We ran G0W0@ωB97X-D3(BJ)//ωB97X-D3(BJ) on gaseous IrCp(CO)(OH2) (name: aqua(carbonyl)(cyclopentadienyl)iridium) (remark: not checked against measurements) and found that its electron binding energy of occupied level 19, numbered downward from the highest with degenerate levels taken together is 27.0 eV, its electron binding energy of occupied level 20, numbered downward from the highest with degenerate levels taken together is 32.8 eV and its electron binding energy of occupied level 21, numbered downward from the highest with degenerate levels taken together is 33.9 eV.
When H<sub>3</sub>PO<sub>4</sub>-assisted hydrolysis of the Si–O bond in the SiO<sub>2</sub> cluster model Si(OH)<sub>2</sub>F-OSiH<sub>3</sub> in aqueous solution (plus 3 explicit H2O, etchant conc. 1 M, proceeding associatively) is calculated with ωB97M-V/C-PCM//B3LYP-D4 (remark: this method missed its lab check), the ΔG of the reactant complex vs. separated reactants (25 °C) is 18.4 kJ/mol.